DFT results

crystal & space group & system & theory & remark & result \\
\hline
beta-Si₃N₄ & P6₃/m, hexagonal & interstitial N, net spin 1 μB at charge -2 and 0 μB at charge -3, in a metastable form at charge -3 & DFT-HSE06 & one charge is never the lowest (negative U); from an extrapolated curve; such barriers missed their lab check, and real ones can be far lower & height of the crossing point above the initial-state minimum in the configuration coordinate diagram, hole capture at q = -3 2.39 eV \\
Σ3 [11̄0] (110)/(114) asymmetrical tilt grain boundary in diamond-structure germanium & - & - & DFT-HSE06 & from thin grains and few k-points, so it can be tenths of an eV off; the two grains' band edges are offset, which narrows the gap; may depend on the cell's size & theoretical bandgap 0.00 eV \\
Si & - & interstitial H, in its lowest form at each charge & DD-r²SCAN & - & lowest principal value of the elastic dipole tensor for q = -1, EF = E_VBM (positive = expansive) -1.1 eV; second-largest principal value of the elastic dipole tensor Pij at q = -1 with the Fermi level at the valence band edge (positive sign for expansion) 1.0 eV; elastic dipole tensor, max. principal value (q = -1, EF at VBM, > 0 for expansion) 1.0 eV \\
PdBr₂ (palladium bromide) & C2/c, monoclinic & - & r²SCAN+rVV10//rev-vdW-DF2 & has imaginary modes; on a k-mesh that can miss the band edges & theoretical VBM–CBM gap 0.79 eV \\
gas-phase dissociative electron attachment e⁻ + VCl3(SMe) → VCl3 + SMe⁻ & - & - & PBE0-D3(BJ)//ωB97X-D3(BJ) & not checked against measurements & reaction threshold energy from thermochemistry at 0 K 0.54 eV \\
intermediate in the aqueous cleavage of the Ge-O bond of Ge(OH)3-OGe(OH)3 (a cluster model of GeO2) by HO2⁻ (keeping its O-O bond) & - & 3 further explicit waters, etchant at 1 mol/L, associative path; at this point: adduct & ωB97M-V/SMD//B3LYP-D4 & - & Ge-O Wiberg bond order (bond to the leaving group) 0.56; partial charge on the central Ge from IAO population analysis 1.71 e; IAO-derived partial atomic charge on the O being displaced -0.95 e \\
polar Pca2₁ Hf₀.₅Zr₀.₅O₂ with cation-site fractions of 3.12% In and 3.12% Ta & - & stress-free, one quasi-random Hf15Zr15InTaO64 cell, lowest unconstrained path found for polarization reversal in 32 formula units & r²SCAN+rVV10 & not checked against measurements & ferroelectric switching barrier 56.7 meV per formula unit \\
the reaction Rh(C2H4)2(acac)(g) + 3 H2O(g) → Rh(s) + 2 C2H4(g) + 5 CO(g) + 13/2 H2(g) & - & acac: acetylacetonate & rev-vdW-DF2 & this method missed its lab check, putting depositions too far uphill & E_elec(products) − E_elec(reactants) 8.38 eV; ΔG_rxn (200 °C, each gas at 1 bar) 0.46 eV; ΔG_rxn (300 °C, each gas at 1 bar) -0.85 eV; ΔG_rxn (400 °C, each gas at 1 bar) -2.17 eV \\
clean silicon (001) surface with a 2×1 reconstruction & - & reaction BH3(g) → BH2* + H* (dissociative adsorption; BH2 goes to the Ge atom and H to the Si atom) at neighbouring atoms of two dimers in one row (bare Si and bare Ge), 2.36 nm² cell & r²SCAN+rVV10 & the saddle covers only a later part of the step & zero-point vibrational energy (ZPVE) correction to the barrier height, measured from the adsorbed state -0.07 eV; ZPE(TS) − ZPE(separated reactants) 0.03 eV \\
an isolated pair of neutral Cl and Rb atoms & - & lowest electronic state found, head-on collision, by centre-of-mass energy & scalar-relativistic ωB97M-V & not checked against measurements & distance of closest approach at 1 eV 1.946 Å; distance of closest approach at 3 eV 1.862 Å; distance of closest approach at 10 eV 1.669 Å; distance of closest approach at 30 eV 1.387 Å; distance of closest approach at 100 eV 1.065 Å; distance of closest approach at 300 eV 0.789 Å \\
a-InGaZnO (In:Ga:Zn = 2:1:1) & - & Ga atom (bonded to 4 O; 3.55 Å from the defect) at an O vacancy holding one H (charge +1; as H on metal; the missing O was bonded to 2 Ga and 1 Zn; nearest metals Ga at 1.8 Å, Zn at 1.9 Å, Ga at 2.6 Å, Ga at 2.7 Å and Ga at 3.7 Å) & LAK on r²SCAN geometries & such values missed their lab check; a learned potential made the glass & ⁷¹Ga quadrupolar coupling constant C_Q 18.4 MHz \\
4H-SiC (space group P6₃mc) with 1.56% of the C atoms replaced by N (7.6×10²⁰ cm⁻³) & - & periodic array of neutral dopants, site beside 4 Si (quasi-cubic), at the undoped r2SCAN lattice, site symmetry 3m, no spin-orbit coupling & LAK on r²SCAN geometries & not checked against measurements; another form is close in energy, and other methods may prefer it & Fermi level position above the CBM (pristine host, same electron density, compensating jellium) 0.285 eV \\
a-InZnO (In:Zn = 1:3) & - & O atom (of those within 4 Å) whose 1s level changes most at an O vacancy (charge 0) & HSE06 ΔSCF on r²SCAN geometries & not checked against measurements; a learned potential made the glass; most sites may ionize in a larger cell; some sites aren't minima in HSE06; some sites include a lasting rearrangement of the glass & O 1s BE shift vs. the defect-free film's O mean (average of 16 sites) -0.15 eV; O 1s BE shift vs. the defect-free film's O mean (lowest of 16 sites) -0.89 eV; highest O 1s core-level shift among 16 sites, relative to the mean O 1s binding energy of the defect-free film 0.50 eV; 1σ scatter in ΔEB(O 1s) over 16 sites 0.34 eV; average O 1s BE shift for the 3 sites with 3 In and 1 Zn nearest neighbors (vs. the O mean in the defect-free film) -0.38 eV; average O 1s BE shift for the 8 sites with 1 In and 3 Zn nearest neighbors (vs. the O mean in the defect-free film) -0.05 eV \\
a regular Hf-O bond near the interface of amorphous HfO2 on amorphous In2O3 & - & 2.0 Å into the amorphous HfO2 from interface 1, total charge 0, reaction: Hf-O + H2O → Hf-OH + H-O & HISS & one path at one site in one model; the bonds that change differ from those named; may include a change elsewhere in the stack; not checked against measurements & EIS − E(site⁰) − E(H₂O, gas) -0.14 eV; ETS relative to neutral site + H₂O(g) 1.39 eV; final-state energy relative to the isolated neutral site and gas-phase H₂O -0.09 eV \\
a-InGaZnO (In:Ga:Zn = 1:2:1) & - & In atom (bonded to 6 O; 3.59 Å from the defect) at interstitial H (charge -1; as H on metal; nearest metals Zn at 1.7 Å, Ga at 1.9 Å, Zn at 2.6 Å, Ga at 2.9 Å and In at 3.0 Å) & DFT-r2SCAN & such values missed their lab check, which had only other elements; a learned potential made the glass; usually not the lowest form at this charge; includes a lasting rearrangement of the glass; the sign means little, as η is near 1 & ¹¹⁵In quadrupolar coupling constant C_Q -111 MHz; EFG tensor asymmetry 0.99 \\
beta-Ga₂O₃ & C2/m, monoclinic & Co substituting for Ga, charge +1, spin 1/2, on the Ga site with 6 O at a mean 2.00 Å, about Cs symmetry, nucleus: O with 1 Co at 1.87 Å and 2 Ga at 1.87 to 1.99 Å, 1.87 Å from the atom with the most spin, mean of 2 alike & DFT-HSE06 & - & principal component of A(¹⁷O) with the smallest absolute value -5.46 MHz; intermediate-magnitude principal value of the ¹⁷O hyperfine tensor 16.9 MHz; largest-magnitude principal value of the ¹⁷O hyperfine tensor -19.9 MHz; core-polarization contribution to the ¹⁷O isotropic hyperfine coupling constant -3.19 MHz \\
a-InZnO (In:Zn = 1:5) & - & Zn atom (neighbours O at 1.95, 1.97 and 2.15 Å; H at 1.61 Å; nearest metal Zn at 2.68 Å; 1.61 Å from the defect) at interstitial H (charge -1; as H on metal; nearest metals Zn at 1.6 Å, Zn at 1.7 Å, Zn at 2.7 Å, Zn at 2.8 Å and In at 2.8 Å) & LAK on r²SCAN geometries & such values missed their lab check; a learned potential made the glass; usually not the lowest form at this charge & ⁶⁷Zn quadrupolar coupling constant C_Q -27.9 MHz; EFG tensor asymmetry 0.64 \\
CH₃N(C)CHCH(O)N(CH₃)CH₃ adsorbed on the Co(0001) surface & - & - & rev-vdW-DF2 & this method missed its lab check & energy of formation from CH₄(g), NH₃(g), H₂O(g) and H₂(g) 6.31 eV \\
α-cristobalite SiO2(101) with 4.9 single silanols per nm² & - & C atom (in a molecule with no bond to the surface; bonded to H, 2 C and Hf; one of 5 alike) of intact adsorbed HfCp(NMe2)3, coverage 0.61 per nm² & r²SCAN ΔSCF on r²SCAN+rVV10 geometries & its lab check passed, but had no case like this & C 1s binding energy (referenced to the vacuum level of the adsorbate-free surface, calibrated to one measured line) 290.30 eV \\
alpha-Al2O3 & R-3c & Zr on Al's site & DFT-r2SCAN & - & zirconium Bader net charge at a total defect charge of +1 2.67 e; zirconium Bader net charge at a total defect charge of 0 2.14 e; zirconium Bader net charge at a total defect charge of -1 1.59 e \\
O diffusion along the coincidence interface of Rh(111) with O-terminated α-quartz SiO2(0001) & - & matched at 13:4 surface cells, rotated by 13.9°, SiO2 strained by -1.5% and -1.5% & DFT-PBEsol & the same calculation in r2SCAN missed its lab check; an idealized interface & activation energy for migration of interstitial O along [1̄01] 1.93 eV; activation energy for migration of interstitial O along [12̄1] 1.93 eV \\
amorphous SiO₂ capped with amorphous HfO₂ & - & O atom (bonded to 2 Si at 1.62 to 1.69 Å and 1 Hf at 2.40 Å; 2.5 Å from the defect's centre; 0.8 Å into the amorphous SiO2 from the interface) at an O vacancy with added F (charge +1; 0.1 Å into the amorphous HfO2 from the interface) in a stack & HSE06 ΔSCF & atoms' shifts narrowly missed their lab check; one small model of the interface; includes this model's interface dipole & core-level shift (CLS) of O 1s from its mean binding energy inside the pristine (defect-free) amorphous HfO₂ 3.04 eV \\
isolated system of one neutral lithium atom and one neutral niobium atom & - & lowest electronic state found, relative to the separate atoms & scalar-relativistic ωB97M-V & not checked against measurements & potential energy of interaction with the atoms 0.8 Å apart 66.96 eV; potential energy of interaction with the atoms 0.9 Å apart 42.80 eV; potential energy of interaction with the atoms 1 Å apart 27.28 eV; potential energy of interaction with the atoms 1.1 Å apart 17.36 eV; potential energy of interaction with the atoms 1.2 Å apart 11.13 eV; potential energy of interaction with the atoms 1.3 Å apart 7.278 eV \\
clean (110) surface of tungsten & - & reaction Hf(NEtMe)4 → C12H31HfN4* + H* (by C-H scission; Hf(NEtMe)4 = tetrakis(ethylmethylamido)hafnium) at a full inhibitor layer of bis(dimethylamino)dimethylsilane (bound by SiMe2(NMe2)2 → SiC4H12N* + C2H6N*; 1.3 per nm²), 1.48 nm² cell & r²SCAN+rVV10 & an unconfirmed saddle & C–H distance between the reacting atoms in the transition state 1.76 Å; H–W distance between the reacting atoms in the transition state 2.10 Å; C–W distance between the reacting atoms in the transition state 3.08 Å \\